{"formula": "Sc5Se8", "sg": "C2/m", "case": "point defect V_Sc^0 (site 3 of 3), 26-site supercell, μ_Se at the Se-rich limit", "xc": "MACE-MPA-0 (machine-learned potential)", "remark": "doubtful: the cell, or its vacuum, may be too small for this result", "formation energy [eV]": 2.53}